First-principles data

Formula	Space group	Functional	Result
BiMg$_{2}$Rh	#123	r²SCAN	mean Mg Bader volume 6.6 Å^3; mean Rh Bader volume 32.2 Å^3; mean Bi Bader volume 36.4 Å^3
S$_{11}$Sr$_{3}$V$_{5}$	#15	r²SCAN	mean Sr Bader volume 19.7 Å^3; mean V Bader volume 9.2 Å^3; mean S Bader volume 25.6 Å^3
Cu3Ti2Ta2O12	C2/m	r2SCAN+U	mean Cu Bader volume 9.3 Å^3; mean Ti Bader volume 6.9 Å^3; mean Ta Bader volume 8.9 Å^3; mean O Bader volume 12.1 Å^3
La2NiAu3Sn4	P-4m2	r²SCAN	mean La Bader volume 24.1 Å^3; mean Ni Bader volume 17.4 Å^3; mean Au Bader volume 26.3 Å^3; mean Sn Bader volume 22.8 Å^3
La$_{2}$NiSi	#160	r²SCAN	mean La Bader volume 35.4 Å^3; mean Ni Bader volume 19.5 Å^3; mean Si Bader volume 22.5 Å^3
Ag$_{2}$Mg$_{3}$Sr	#191	r²SCAN	mean Sr Bader volume 21.8 Å^3; mean Mg Bader volume 11.6 Å^3; mean Ag Bader volume 44.1 Å^3
O$_{12}$Ra$_{4}$Ru$_{3}$Zr	#166	r²SCAN	mean Ra Bader volume 24.9 Å^3; mean Zr Bader volume 10.0 Å^3; mean Ru Bader volume 10.5 Å^3; mean O Bader volume 12.6 Å^3
Au$_{2}$CLa$_{6}$Rh	#14	r²SCAN	mean La Bader volume 26.4 Å^3; mean Rh Bader volume 30.3 Å^3; mean Au Bader volume 39.5 Å^3; mean C Bader volume 19.1 Å^3
Pd$_{2}$Rh$_{2}$Y$_{7}$	#44	r²SCAN	mean Y Bader volume 18.9 Å^3; mean Rh Bader volume 36.9 Å^3; mean Pd Bader volume 34.7 Å^3
CdHg$_{2}$Th	#225	r²SCAN	mean Th Bader volume 23.3 Å^3; mean Hg Bader volume 26.6 Å^3; mean Cd Bader volume 21.6 Å^3
CaMgCu10	Pmmm	r²SCAN	mean Ca Bader volume 13.1 Å^3; mean Mg Bader volume 6.7 Å^3; mean Cu Bader volume 15.0 Å^3
Ce$_{2}$PdPt$_{2}$Sn$_{3}$Yb	#38	r²SCAN	mean Ce Bader volume 20.4 Å^3; mean Yb Bader volume 16.3 Å^3; mean Pd Bader volume 21.2 Å^3; mean Pt Bader volume 27.2 Å^3; mean Sn Bader volume 23.7 Å^3